DFT results

| Formula | Symmetry | System | measured | Functional | Remark | Result |
|---|---|---|---|---|---|---|
| AlSb(110) surface | - | 10.9 Å slab | ionisation energy 5.22 eV (single crystal, (110) face, 2e+17 carriers per cm³, 300 K, p-type, photoemission threshold) | DFT (r2SCAN) | - | E_vac − E_VBM 5.09 eV |
| rhombohedral ordered MoSe1.75S0.25 | R3m | 2D form, 1-layer slab | - | LAK | doubtful: it includes the strain energy of another functional's geometry | enthalpy of formation -0.67 eV/atom |
| MgSiO3 | C2/m | - | MgSiO3 (akimotoite): bulk modulus 212 GPa (adiabatic) | MACE-MPA-0 (machine-learned potential) | - | bulk modulus 170 GPa |
| tetragonal WP | I41md | - | - | DFT (PBEsol) | - | DOS near E_F (about ±0.4 eV) 0.502 states/eV per atom |
| orthorhombic ordered Ge0.5Si0.5O2(110) surface | C2221 | 5.1 Å slab | - | DFT (PBE) | - | surface energy per unit area 0.53 J m⁻² |
| ilmenite-type LiNbO3(0001) surface | R-3 | 14.2 Å slab | - | PBE+D2 | - | E_vac − E_VBM 6.71 eV |
| orthorhombic In2GaTe3(100) surface | Immm | 4.3 Å slab | - | DFT (r2SCAN) | - | workfunction 4.79 eV |
| monoclinic GaSc3SeTe5 | Pm | - | - | SevenNet-0 (machine-learned potential) | - | enthalpy of formation -1.08 eV/atom |